S-site P in Ba$_2$S [P4/nmm] (1/8 substitution) was studied in r2SCAN+SOC, where its DOS within ~0.4 eV of E$_F$ equals 0.719 states/eV per atom.

A two-dimensional (2D) nanosheet of RhSbS$_3$ [P2$_1$/m] (1 layer thick) was studied in r2SCAN+D3(BJ), where its average nearest-neighbor distance ⟨d$_{NN}$⟩ equals 2.428 angstrom, its out-of-plane distance between the outermost atoms equals 6.104 angstrom, its lattice constant a equals 3.633 angstrom and its b-axis length equals 6.309 angstrom.

CrCo$_5$ [P1] was studied in OFR2 (remark: doubtful), where its DOS within ~0.4 eV of E$_F$ equals 1.110 states/eV per atom, its spin polarization P close to the Fermi level equals -18.99 % and its largest local magnetic moment (spin contribution) equals 1.340 μB.

Within DFT (PBEsol), Ga$_2$BP$_3$ [P3m1] is found to have a theoretical largest energy gap near the Fermi level of 0.732 eV and a theoretical energy of the lowest unoccupied state relative to the highest occupied state of 0.732 eV.

Hf substituting for Mg in wurtzite MgTe [P63mc] (1 in 18) was studied in r2SCAN+D3(BJ), where its substitutional energy equals 3.00 eV.

A neutral S vacancy in Cd$_2$Hg$_2$SSe$_3$ [P3m1] (32-site supercell) was studied in HISS, where its theoretical largest energy gap near the Fermi level equals 1.608 eV and its theoretical energy of the lowest unoccupied state relative to the highest occupied state equals 1.608 eV.

The (110) surface of Zr4NbZn5 [P4/mmm] (9.5 Å film) was studied in DFT (PBEsol), where its DOS within ~0.2 eV of E$_F$ equals 0.866 states/eV per atom.

A neutral Ir vacancy in Mo$_3$IrPtAl$_3$ [R3] (32-site supercell, all Δμ = 0 relative to the elemental phases) was studied in r2SCAN meta-GGA, where its formation energy equals 3.11 eV.

a (11$\bar{2}$0)-oriented In$_3$Ga$_2$As$_2$Sb$_3$ surface [R3m] (4.4 Å thick film) was studied in HSE06 hybrid DFT, where its theoretical lowest direct bandgap equals 2.058 eV.

a (0 0 1)-oriented GeSi$_5$ surface [P2$_1$/m] (hydrogen-terminated film, 9.5 Å thick) was studied in HSE06 hybrid DFT, where its theoretical lowest direct bandgap equals 1.671 eV and its surface energy γ relative to the bulk crystal and gas-phase H$_2$ equals 0.089 J m-2.

a (0 1 0)-oriented Sc$_6$BiSe$_3$ surface [P2$_1$/m] (5.8 Å thick film) was studied in HSE06 hybrid DFT, where its theoretical energy gap equals 0.00 eV.

Within HSE06 hybrid DFT, Pb substituting for Mg in BaCaMg [C2/m] (1 in 12) (remark: doubtful: the average over energy may be far from the value at the Fermi level itself, and can even change the other way) is found to have a DOS within ~0.4 eV of E$_F$ of 0.958 states/eV per atom.